Calculated properties

compound  space group  system  functional  calculated smallest direct gap [eV]
In2AlN3  P6_3mc  -  r2SCAN+D3(BJ)-ATM  0.847
In5GaP5As  P3m1  -  HSE06  0.949
Ga2Al3Sb5  I-4m2  -  M06  1.646
Hf2GeSiO8  Cmm2  constrained to the Hf2SnSiO8 lattice  HSE06  4.209